Calculated properties

## trigonal ZrSe2(0001) deposited on cubic GeTe(111)
r2SCAN+rVV10 results
work of separation: 0.32 J/m²
shortest distance across: 2.88 Å
interface dipole: 0.74 eV

## rutile-type RuO2(110)/rhombohedral Ca2PI(10-14) contact
r2SCAN+rVV10 with HSE06 band edges results
remark: this method failed a lab check: a barrier's change between two metals on one substrate
electron barrier: 0.56 eV
hole barrier: 1.77 eV